At the r²SCAN level, OsB (I41md) shows a net moment of 0.0 μB per atom.

According to r²SCAN, BC6N (Cc) (no spin) has a volume of 9 Å³ per atom.

At the r²SCAN level, LiFeRh4Ga6 (C2/m) shows an energy of formation of -0.5 eV per atom.

According to r²SCAN, UIr2 (P63/mmc) has a bulk modulus of 214 GPa.

According to r²SCAN, HfRu5Cu2 (P3) (no spin) has an energy of formation of -0.1 eV per atom.

According to AMSET (on r2SCAN's bands), AsTeCl (R3m) (light: 520, lifetime: 1, gap: HSE06, bands: semilocal) has a mobility of electrons in the cell of 121.9 cm²/(V s) and a mobility of holes in the cell of 19.4 cm²/(V s).

At the r²SCAN level, Ba2CuInS4 (P2_1, No. 4) shows a density of 4.27 g/cm³, an energy above competing phases of 82 meV/atom and a cohesive energy of 4.25 eV/atom.

At the r²SCAN level, the β-NaFeO2(210) surface shows a surface energy of 1.1 J/m².

At the DD-r2SCANH with spin-orbit coupling level, LiGaI4 (P2_1/c, No. 14) shows a calculated band gap of 4.0 eV.

According to PBEsol+DMFT at 600 K with a fixed double counting, Hf3ZrCrFeAl6 (Pm) has a magnetic ions' share of the states at the poorer edge of the gap by DMFT, taken as 0 if there is no gap or a wide band sets it of 0.00 %.

At the r²SCAN level, Ca4RuO6 (R-3c, No. 167) shows an energy of formation of -2.7 eV per atom.

According to r²SCAN, Tl4Ag2Hg5Te8 (P-1) has an electronic permittivity by r2SCAN of 14.37.

At the r2SCAN+D4 level, BiSb (Pnma, No. 62) shows a net moment of 0.0 μB per atom.

At the r2SCAN+rVV10 level, Y2TaPdS6 (P2_1/c, No. 14) shows a volume of 20 Å³ per atom.

At the r2SCAN+rVV10 level, Zn3TeSe2 (P3m1, No. 156) shows a volume of 24 Å³ per atom.

At the r2SCAN+rVV10 level, FeScGeSe5 (P-1) shows a volume of 25 Å³ per atom.

According to r2SCAN+U, the Al3CrO6(0001) surface (R-3, No. 148) has an ionization potential of 6.0 eV.

According to PBEsol, La2NbAg (P4/nmm, No. 129) has a density of 7.65 g/cm³ and a states at Fermi level of 1.16 per eV per atom.

At the optB86b-vdW level, Zn2InAlS5 (P31m, No. 157) shows a density of 3.91 g/cm³.

At the r²SCAN level, MnAl9Si2 (P-3m1, No. 164) shows a gain of a spin spiral over the lowest collinear order of 0.0 meV per magnetic atom, a twist of the spin spiral of 0 ° per nm and an angle from collinear of the spiral's nearest spins that turn of 0.00 °.

At the r2SCAN+rVV10 level, Zn3ZrS5 (P3m1, No. 156) shows a density of 4.03 g/cm³, an energy above competing phases of 21 meV/atom, a cohesive energy of 4.16 eV/atom and a states at Fermi level of 0.06 per eV per atom.

According to r2SCAN+U, Cu3GeSi2O9 (P-1, No. 2) has a volume of 16 Å³ per atom.

At the r²SCAN level, Sr2NiGa5Si (Cmcm, No. 63) shows an energy of formation of -0.5 eV per atom.

According to r²SCAN, MnCo7Ga3Al3 (R3, No. 146) has an energy of formation of -0.3 eV per atom.